Computed values

With r2SCAN meta-GGA, we obtain for interstitial N at the Si-terminated CoSi2(111)/Ta-terminated WC-type TaN(0001) coincidence interface (1 solute per 0.86 nm², 7:12 surface unit cell match, twist angle 10.9°, TaN strain -2.2% and -2.2%) (remark: not checked against measurements; an idealized interface, with no sites tried inside the TaN) a segregation energy of the most favorable segregation site, with respect to an interstitial site in bulk CoSi2 (negative for binding) of -2.54 eV.

Calculations on polar o-phase ZrO2 with Ge replacing 6.25% of the cations plane by plane, in adjacent cation planes normal to its b axis (zero stress, Zr30Ge2O64 supercell, homogeneous switching with the polar and spacer layers exchanging roles) with HSE06 on r2SCAN+rVV10 geometries yield a calculated band-gap energy (at the transition state) of 5.7 eV.

With CCSD(T)//ωB97X-D3(BJ), we obtain for the electron-induced dipolar dissociation of gaseous MoHCl2 into Cl⁻ and rearranged MoHCl⁺ (remark: not checked against measurements) a thermodynamic threshold (T = 0 K) of 8.49 eV.

With r2SCAN+rVV10, we obtain for a full inhibitor layer of 2,2,6,6-tetramethyl-3,5-heptanedione (enol) (bound by Hthd → C11H19O2* + ½ H2) on bare W(110) (1.48 nm² cell, 1.3 molecules per nm²) (remark: this form may be reached only by further steps) a mean C-W bond length to the surface of 2.31 Å, a mean O-W bond length to the surface of 2.14 Å, a mean qB of the largest adsorbed fragment of each molecule of -2.05 e and a μ_cell(inhibited) − μ_cell(uninhibited), positive for the positive end outward of 1.28 e Å.

Calculations on an O atom (of a hydroxyl; neighbours Ga at 1.92 Å (which has 5 O), Zn at 2.03 Å (5 O), In at 2.35 Å (4 O); H at 0.975 Å; 0.98 Å from the defect) at interstitial H (charge -1; as a hydroxyl; nearest metals Ga at 2.4 Å, Zn at 2.6 Å, Ga at 2.6 Å, Ga at 2.6 Å and In at 2.9 Å) in non-crystalline In–Ga–Zn oxide with [In]:[Ga]:[Zn] = 2:1:1 with r2SCAN meta-GGA (remark: such values missed their lab check; a learned potential made the glass; the structure isn't a minimum in HSE06; metals trap two of the electrons, and in HSE06 such forms are almost never as stable as charge +1; includes a lasting rearrangement of the glass) yield a ¹⁷O NMR quadrupolar coupling parameter C_Q of -5.98 MHz and an asymmetry parameter η of the electric field gradient tensor of 0.43.

With rev-vdW-DF2 with HSE06 band edges, we obtain for Rh replacing Si in beta-silicon carbide (Δμi = 0 for all elements, relative to the elemental phases) (remark: not checked against measurements) a defect formation energy with EF halfway between the VBM and CBM of 3.73 eV and a preferred defect charge q with the electron chemical potential at mid-gap of 1 e.

Calculations on vacancy-compensated antipolar Pbca-ZrO2 (6.25 cation% Al, 6.25 cation% Ga, 3.12% of O sites vacant) (no applied stress, one SQS realization with cell contents Zr28Al2Ga2O62) with r2SCAN+rVV10 yield an average volume per cation of 33.03 Å3.

Calculations on In replacing Al in wurtzite aluminum nitride with HSE06 hybrid DFT yield a dNN(In–N) at q = 0 of 2.09 Å and an In dopant offset from the lattice site at q = 0 of 0.00 Å.